DFT results

Task: estimate the DFT (PBE) result for dolomite-type Mg0.5Cd0.5CO3 in R-3, no. 148.
Answer: energy of mixing from CdCO3 and MgCO3 in the R-3c structure -5.077 meV/atom